{"formula": "sixfold-coordinated site on ScF3(100)", "case": "reaction Sc(Me2amd)3* → Sc vacancy + Sc(Me2amd)3(g) (Me2amd = N,N'-dimethylacetamidinate) at a top Sc atom (originally bonded to 6 F), 1.62 nm² surface cell", "xc": "RPBE//r2SCAN+rVV10", "remark": "not checked against measurements; a state may be metastable; includes a rearrangement of the surface; the vacancy's form may be peculiar to r2SCAN+rVV10", "E_des of the etch product [eV]": 0.76}
{"formula": "amorphous ZrF4 (a-ZrF4)", "case": "reaction ZrI4* → Zr vacancy + ZrI4(g) at a top Zr atom (originally bonded to 6 F), 1.39 nm² surface cell", "xc": "rev-vdW-DF2//r2SCAN+rVV10", "remark": "not checked against measurements; one site of one small amorphous model", "E_des of the etch product [eV]": 1.07}
{"formula": "MgF2 (110) surface", "case": "reaction Mg(C2H5)2* → Mg vacancy + Mg(C2H5)2(g) at a top Mg atom (originally bonded to 5 F), 1.58 nm² surface cell", "xc": "rev-vdW-DF2//r2SCAN+rVV10", "remark": "not checked against measurements", "E_des of the etch product [eV]": 2.49}
{"formula": "W(110) with one atom added on the surface", "case": "reaction W(CO)2* → W(CO)2(g) at the added W atom (originally bonded to 4 W), 1.77 nm² surface cell", "xc": "rev-vdW-DF2//r2SCAN+rVV10", "remark": "not checked against measurements; a state may be metastable", "E_des of the etch product [eV]": 8.02}
{"formula": "HfF4(100)", "case": "reaction Hf(acnac)3* + F* → Hf vacancy + HfF(acnac)3(g) (acnac = 4-iminopent-2-en-2-olate) at a top Hf atom (originally bonded to 6 F), 1.52 nm² cell", "xc": "HSE06-D3(BJ)//r2SCAN+rVV10", "remark": "not checked against measurements; a state may be metastable", "E_des of the etch product [eV]": 3.01}
{"formula": "MnCl2 (10-14) surface", "case": "reaction MnBr* + Cl* → Mn vacancy + MnClBr(g) at a top Mn atom (originally bonded to 5 Cl), 1.58 nm² surface cell", "xc": "rev-vdW-DF2//r2SCAN+rVV10", "remark": "not checked against measurements", "E_des of the etch product [eV]": 2.32}
{"formula": "m-HfO2(-111) fluorinated to 18.3 F per nm²", "case": "reaction Hf(CO)* + 4 F* → Hf vacancy + HfF4(CO)(g) at a top Hf atom (originally bonded to 6 F; already out on the surface, 6.3 Å from its lattice site), 1.31 nm² supercell with the surface rebuilt", "xc": "ωB97M-V//r2SCAN+rVV10", "remark": "not checked against measurements; a state may be metastable; the surface has many rebuilt forms, and lower ones may exist; the surface is metastable, as it has a lower form", "E_des of the etch product [eV]": 2.84}
{"formula": "LaCl3(10-10)", "case": "reaction La(C2H5)3* → La vacancy + La(C2H5)3(g) at a top La atom (originally bonded to 8 Cl), 1.96 nm² cell", "xc": "ωB97M-V//r2SCAN+rVV10", "remark": "not checked against measurements", "E_des of the etch product [eV]": 4.42}
{"formula": "unmodified β-Ga2O3(010) surface", "case": "reaction GaCl3(PEt3)* + 3 H* (on O) → Ga vacancy holding 3 H + GaCl3(PEt3)(g) at a top Ga atom (originally bonded to 3 O), 1.37 nm² surface cell", "xc": "RPBE//r2SCAN+rVV10", "remark": "not checked against measurements; a state may be metastable; the surface is metastable, as it has a lower form", "E_des of the etch product [eV]": 0.71}
{"formula": "amorphous HfF4 (a-HfF4)", "case": "reaction Hf(C2H5)4* → Hf vacancy + Hf(C2H5)4(g) at a top Hf atom (originally bonded to 6 F), 1.39 nm² surface cell", "xc": "rev-vdW-DF2//r2SCAN+rVV10", "remark": "not checked against measurements; one site of one small amorphous model", "E_des of the etch product [eV]": 1.23}
{"formula": "fluorinated (110) surface of rutile SnO2 bearing 9.3 F atoms per nm²", "case": "reaction Sn(SCH3)* + 3 F* → Sn vacancy + SnF3(SCH3)(g) at a top Sn atom (originally bonded to 5 O and 1 F), 1.29 nm² surface cell", "xc": "HSE06-D3(BJ)//r2SCAN+rVV10", "remark": "not checked against measurements; a structure isn't fully relaxed; its electronic state is in doubt; sensitive to the slab's thickness", "E_des of the etch product [eV]": 5.52}
{"formula": "CdF2 (111) surface", "case": "reaction Cd(py)* + 2 F* → Cd vacancy + CdF2(py)(g) (py = pyridine) at a top Cd atom (originally bonded to 7 F), 1.50 nm² surface cell", "xc": "r2SCAN+rVV10", "remark": "not checked against measurements", "E_des of the etch product [eV]": 4.85}
{"formula": "SrF2 (111) surface", "case": "reaction SrI* + F* → Sr vacancy + SrFI(g) at a top Sr atom (originally bonded to 7 F), 1.29 nm² surface cell", "xc": "HSE06-D3(BJ)//r2SCAN+rVV10", "remark": "not checked against measurements", "E_des of the etch product [eV]": 6.60}
{"formula": "α-AlF3(01-12) at its sixfold site", "case": "reaction Al(HCOO)3* → Al vacancy + Al(HCOO)3(g) at a top Al atom (originally bonded to 6 F), 1.92 nm² cell", "xc": "ωB97M-V//r2SCAN+rVV10", "remark": "not checked against measurements; a state may be metastable", "E_des of the etch product [eV]": 6.56}
{"formula": "α-PdCl2(110)", "case": "reaction Pd(CH3CN)2* + 2 Cl* → Pd vacancy + PdCl2(CH3CN)2(g) at a top Pd atom (originally bonded to 4 Cl), 1.55 nm² cell", "xc": "HSE06-D3(BJ)//r2SCAN+rVV10", "remark": "not checked against measurements; a state may be metastable", "E_des of the etch product [eV]": 3.39}
{"formula": "ZnF2(110) slab with one more ZnF2 unit", "case": "reaction Zn(PMe3)* + 2 F* → ZnF2(PMe3)(g) at the added Zn atom (originally bonded to 5 F), 1.65 nm² surface cell", "xc": "ωB97M-V//r2SCAN+rVV10", "remark": "not checked against measurements; a state may be metastable", "E_des of the etch product [eV]": 3.29}